Simulation summary

Calculations on CoSb2S2O4F12 (P-1) with r2SCAN+U+rVV10 yield a formation energy of -2.08 eV per atom.